Q: What does PET-OMAD-S (machine-learned potential) give for Ga5AlAs4N2 (P3m1, trigonal)?
A: The min. optical phonon freq. at Γ (imag. as negative) is 38.08 cm⁻¹.

Q: What does r2SCAN give for aluminum antimonide (F-43m, cubic) ((110) biaxial strain, ε = +2.4%)?
A: The density ρ is 4.037 g/cc, the average nearest-neighbor distance is 2.694 Å, the d_min(Sb–first shell) is 2.694 Å, the d_max from Sb to its first coordination shell is 2.725 Å and the out-of-plane strain normal to (110) is -1.289 %.
Experimentally, unstrained AlSb (F-43m) has a density of 4.3 g/cm³.